Calculated properties

r²SCAN+rVV10 gives Sr<sub>2</sub>MgAg<sub>3</sub>Sb<sub>4</sub> [P-4m2] a Drude plasma frequency of 4.32 eV, a √⟨v_F²⟩ of 12.4 ×10⁵ m/s, a bulk resistivity × electron mean free path of 36.5 ×10⁻¹⁶ Ω m², a minimum plasma energy ħω_p of 0.38 eV, a largest intraband plasma frequency of 5.28 eV and a product of resistivity and electron mean free path along the most favourable axis of 24.6 ×10⁻¹⁶ Ω m².

r2SCAN predicts that YRh<sub>2</sub>IrC [P4/mmm] has a Drude plasma frequency of 1.83 eV, a √⟨v_F²⟩ of 3.58 ×10⁵ m/s, a bulk resistivity × electron mean free path of 68.3 ×10⁻¹⁶ Ω m², a minimum plasma energy ħω_p of 1.75 eV, a largest intraband plasma frequency of 1.87 eV and a product of resistivity and electron mean free path along the most favourable axis of 58.3 ×10⁻¹⁶ Ω m².

r2SCAN gives Fe<sub>4</sub>NiPd<sub>2</sub>Pt<sub>2</sub> [C2/m] a Drude plasma frequency of 5.11 eV, a √⟨v_F²⟩ of 4.78 ×10⁵ m/s, a bulk resistivity × electron mean free path of 12.3 ×10⁻¹⁶ Ω m², a minimum plasma energy ħω_p of 4.77 eV, a largest intraband plasma frequency of 5.34 eV and a product of resistivity and electron mean free path along the most favourable axis of 10.2 ×10⁻¹⁶ Ω m².

r2SCAN gives Ti<sub>4</sub>W [P2<sub>1</sub>/m] a Drude plasma frequency of 2.32 eV, a √⟨v_F²⟩ of 1.69 ×10⁵ m/s, a bulk resistivity × electron mean free path of 17.1 ×10⁻¹⁶ Ω m², a minimum plasma energy ħω_p of 2.21 eV, a largest intraband plasma frequency of 2.40 eV and a product of resistivity and electron mean free path along the most favourable axis of 15.3 ×10⁻¹⁶ Ω m².

r²SCAN+rVV10 gives Zr2Te3 [P21/m] a Drude plasma frequency of 0.95 eV, a √⟨v_F²⟩ of 2.37 ×10⁵ m/s, a bulk resistivity × electron mean free path of 144 ×10⁻¹⁶ Ω m², a minimum plasma energy ħω_p of 0.66 eV, a largest intraband plasma frequency of 1.10 eV and a product of resistivity and electron mean free path along the most favourable axis of 109 ×10⁻¹⁶ Ω m².

r2SCAN predicts that Hf<sub>3</sub>Ti<sub>2</sub>Al<sub>4</sub> [C2/m] has a Drude plasma frequency of 2.18 eV, a √⟨v_F²⟩ of 2.34 ×10⁵ m/s, a bulk resistivity × electron mean free path of 25.9 ×10⁻¹⁶ Ω m², a minimum plasma energy ħω_p of 1.73 eV, a largest intraband plasma frequency of 2.50 eV and a product of resistivity and electron mean free path along the most favourable axis of 20.1 ×10⁻¹⁶ Ω m².

r2SCAN gives Sc<sub>8</sub>Co<sub>2</sub>Ru [C2/m] a Drude plasma frequency of 2.28 eV, a √⟨v_F²⟩ of 1.94 ×10⁵ m/s, a bulk resistivity × electron mean free path of 19.9 ×10⁻¹⁶ Ω m², a minimum plasma energy ħω_p of 1.48 eV, a largest intraband plasma frequency of 2.83 eV and a product of resistivity and electron mean free path along the most favourable axis of 12.8 ×10⁻¹⁶ Ω m².

r2SCAN predicts that LaNiPdGe<sub>2</sub> [I-4m2] has a Drude plasma frequency of 4.62 eV, a √⟨v_F²⟩ of 4.86 ×10⁵ m/s, a bulk resistivity × electron mean free path of 12.3 ×10⁻¹⁶ Ω m², a minimum plasma energy ħω_p of 4.18 eV, a largest intraband plasma frequency of 5.39 eV and a product of resistivity and electron mean free path along the most favourable axis of 10.0 ×10⁻¹⁶ Ω m².

r2SCAN predicts that Sc<sub>4</sub>SnC<sub>2</sub>S [P-6m2] has a Drude plasma frequency of 3.69 eV, a √⟨v_F²⟩ of 6.80 ×10⁵ m/s, a bulk resistivity × electron mean free path of 28.3 ×10⁻¹⁶ Ω m², a minimum plasma energy ħω_p of 0.25 eV, a largest intraband plasma frequency of 4.52 eV and a product of resistivity and electron mean free path along the most favourable axis of 18.9 ×10⁻¹⁶ Ω m².

r2SCAN gives Sc<sub>5</sub>MgIn<sub>2</sub> [Amm2] a Drude plasma frequency of 2.11 eV, a √⟨v_F²⟩ of 2.35 ×10⁵ m/s, a bulk resistivity × electron mean free path of 29.2 ×10⁻¹⁶ Ω m², a minimum plasma energy ħω_p of 1.75 eV, a largest intraband plasma frequency of 2.30 eV and a product of resistivity and electron mean free path along the most favourable axis of 25.7 ×10⁻¹⁶ Ω m².

r²SCAN+U predicts that Cu<sub>3</sub>SnF<sub>8</sub> [C222] has a Drude plasma frequency of 0.49 eV, a √⟨v_F²⟩ of 0.66 ×10⁵ m/s, a bulk resistivity × electron mean free path of 163 ×10⁻¹⁶ Ω m², a minimum plasma energy ħω_p of 0.13 eV, a largest intraband plasma frequency of 0.68 eV and a product of resistivity and electron mean free path along the most favourable axis of 93.9 ×10⁻¹⁶ Ω m².

r²SCAN+rVV10 gives La<sub>4</sub>As<sub>3</sub> [R-3m] a Drude plasma frequency of 1.84 eV, a √⟨v_F²⟩ of 3.06 ×10⁵ m/s, a bulk resistivity × electron mean free path of 48.1 ×10⁻¹⁶ Ω m², a minimum plasma energy ħω_p of 1.36 eV, a largest intraband plasma frequency of 2.04 eV and a product of resistivity and electron mean free path along the most favourable axis of 39.5 ×10⁻¹⁶ Ω m².

r2SCAN predicts that ZrOsP [Pnma] has a Drude plasma frequency of 2.98 eV, a √⟨v_F²⟩ of 3.06 ×10⁵ m/s, a bulk resistivity × electron mean free path of 18.7 ×10⁻¹⁶ Ω m², a minimum plasma energy ħω_p of 2.61 eV, a largest intraband plasma frequency of 3.52 eV and a product of resistivity and electron mean free path along the most favourable axis of 14.8 ×10⁻¹⁶ Ω m².

r²SCAN+rVV10 predicts that La<sub>2</sub>Tc<sub>2</sub>Br [P6<sub>3</sub>/mmc] has a Drude plasma frequency of 2.03 eV, a √⟨v_F²⟩ of 3.11 ×10⁵ m/s, a bulk resistivity × electron mean free path of 38.4 ×10⁻¹⁶ Ω m², a minimum plasma energy ħω_p of 0.58 eV, a largest intraband plasma frequency of 2.46 eV and a product of resistivity and electron mean free path along the most favourable axis of 26.7 ×10⁻¹⁶ Ω m².

r²SCAN+rVV10 gives TlMn2Se4 [P2/m] a Drude plasma frequency of 2.26 eV, a √⟨v_F²⟩ of 3.44 ×10⁵ m/s, a bulk resistivity × electron mean free path of 36.7 ×10⁻¹⁶ Ω m², a minimum plasma energy ħω_p of 1.84 eV, a largest intraband plasma frequency of 2.60 eV and a product of resistivity and electron mean free path along the most favourable axis of 29.5 ×10⁻¹⁶ Ω m².

r2SCAN gives NiAsS [P2<sub>1</sub>/c] a Drude plasma frequency of 2.31 eV, a √⟨v_F²⟩ of 2.99 ×10⁵ m/s, a bulk resistivity × electron mean free path of 29.8 ×10⁻¹⁶ Ω m², a minimum plasma energy ħω_p of 1.77 eV, a largest intraband plasma frequency of 2.70 eV and a product of resistivity and electron mean free path along the most favourable axis of 22.6 ×10⁻¹⁶ Ω m².

r2SCAN predicts that Ga<sub>8</sub>Al<sub>3</sub> [C2/m] has a Drude plasma frequency of 10.88 eV, a √⟨v_F²⟩ of 14.5 ×10⁵ m/s, a bulk resistivity × electron mean free path of 6.34 ×10⁻¹⁶ Ω m², a minimum plasma energy ħω_p of 10.42 eV, a largest intraband plasma frequency of 11.13 eV and a product of resistivity and electron mean free path along the most favourable axis of 6.05 ×10⁻¹⁶ Ω m².

r2SCAN predicts that Zr<sub>2</sub>Ti<sub>2</sub>In<sub>3</sub> [Cmmm] has a Drude plasma frequency of 2.61 eV, a √⟨v_F²⟩ of 3.32 ×10⁵ m/s, a bulk resistivity × electron mean free path of 26.0 ×10⁻¹⁶ Ω m², a minimum plasma energy ħω_p of 1.72 eV, a largest intraband plasma frequency of 2.99 eV and a product of resistivity and electron mean free path along the most favourable axis of 18.5 ×10⁻¹⁶ Ω m².

r2SCAN predicts that Rh<sub>3</sub>Ge<sub>2</sub> [Cmcm] has a Drude plasma frequency of 3.31 eV, a √⟨v_F²⟩ of 3.29 ×10⁵ m/s, a bulk resistivity × electron mean free path of 16.7 ×10⁻¹⁶ Ω m², a minimum plasma energy ħω_p of 2.35 eV, a largest intraband plasma frequency of 4.46 eV and a product of resistivity and electron mean free path along the most favourable axis of 9.85 ×10⁻¹⁶ Ω m².

r2SCAN gives TiPd<sub>14</sub>In [P4/mmm] a Drude plasma frequency of 3.96 eV, a √⟨v_F²⟩ of 3.17 ×10⁵ m/s, a bulk resistivity × electron mean free path of 12.0 ×10⁻¹⁶ Ω m², a minimum plasma energy ħω_p of 3.51 eV, a largest intraband plasma frequency of 4.16 eV and a product of resistivity and electron mean free path along the most favourable axis of 11.3 ×10⁻¹⁶ Ω m².

r²SCAN+rVV10 gives CoTe<sub>2</sub>I [P-1] a Drude plasma frequency of 2.79 eV, a √⟨v_F²⟩ of 4.02 ×10⁵ m/s, a bulk resistivity × electron mean free path of 27.6 ×10⁻¹⁶ Ω m², a minimum plasma energy ħω_p of 1.27 eV, a largest intraband plasma frequency of 3.73 eV and a product of resistivity and electron mean free path along the most favourable axis of 17.0 ×10⁻¹⁶ Ω m².

r2SCAN predicts that La<sub>2</sub>CoRhGe<sub>4</sub> [Amm2] has a Drude plasma frequency of 2.71 eV, a √⟨v_F²⟩ of 3.71 ×10⁵ m/s, a bulk resistivity × electron mean free path of 27.8 ×10⁻¹⁶ Ω m², a minimum plasma energy ħω_p of 1.72 eV, a largest intraband plasma frequency of 3.44 eV and a product of resistivity and electron mean free path along the most favourable axis of 18.8 ×10⁻¹⁶ Ω m².

r2SCAN gives AgAuIn [I4mm] a Drude plasma frequency of 8.11 eV, a √⟨v_F²⟩ of 13.0 ×10⁵ m/s, a bulk resistivity × electron mean free path of 10.0 ×10⁻¹⁶ Ω m², a minimum plasma energy ħω_p of 7.80 eV, a largest intraband plasma frequency of 8.27 eV and a product of resistivity and electron mean free path along the most favourable axis of 9.59 ×10⁻¹⁶ Ω m².

r2SCAN predicts that Nb<sub>6</sub>CoGa<sub>2</sub> [P-62m] has a Drude plasma frequency of 3.39 eV, a √⟨v_F²⟩ of 3.60 ×10⁵ m/s, a bulk resistivity × electron mean free path of 16.5 ×10⁻¹⁶ Ω m², a minimum plasma energy ħω_p of 2.42 eV, a largest intraband plasma frequency of 4.77 eV and a product of resistivity and electron mean free path along the most favourable axis of 8.75 ×10⁻¹⁶ Ω m².